Calculated properties

Task: estimate the DFT (PBE) result for tetragonal perovskite KNbO3 (-0.8% biaxial strain in the (001) plane).
Answer: energy difference ΔE with respect to the unstrained lattice 1.382 meV atom⁻¹ and half-trace of the in-plane stress tensor (compression negative) -1.958 GPa

Q: What does Stillinger-Weber (force field) give for wurtzite HgTe (+1.5% biaxial strain in the (11-20) plane, other dimensions held)?
A: The lowest ω_opt(Γ) (< 0 if imaginary) is 37.81 cm⁻¹.

Q: What does PBE+D3(BJ) give for Sb2SSeTe (R3m) (+1.5% biaxial strain in the (0001) plane, other dimensions held) (remark: without LO-TO splitting)?
A: The maximum zone-center phonon frequency (no LO-TO splitting) is 222 cm⁻¹.

Task: estimate the hybrid DFT (HSE06) result for KLaNBr (R3m).
Answer: theoretical E_g (direct) 3.639 eV

Task: estimate the DFT (PBEsol) result for MnFePtNi (P4mm) (-2.4% biaxial strain in the (110) plane, other dimensions held).
Answer: density of states within about 0.2 eV of the Fermi energy 0.891 states/eV per atom, average v_F 3.092 10⁵ m/s, degree of spin polarisation around E_F -21.47 %, maximum site-projected spin moment 3.284 Bohr magnetons and half-trace of the in-plane stress tensor (compression negative) -11.97 GPa

Task: estimate the DFT (PBE) result for Ni2Pt2GeSi3 (Pm).
Answer: density of states within about 0.2 eV of the Fermi energy 0.296 states/eV per atom

Q: What does PET-OMat-S (machine-learned potential) give for Ti2ZrMoC4 (C2/m)?
A: The formation energy is -0.66 eV per atom.

Task: estimate the DFT (PBE) result for YLuSi2O7 (C2) (-1.6% uniaxial strain along [001]).
Answer: theoretical E_g (direct) 4.791 eV